Computed values

Bi1 Pt1 Te1 (Pmn2_1) / r2SCAN+rVV10 / resistivity times mean free path along worst axis: 18.0 ×10⁻¹⁶ Ω m²
SrNiIn6 (P4/mmm) / DFT-r2SCAN / resistivity times mean free path along worst axis: 24.7 ×10⁻¹⁶ Ω m²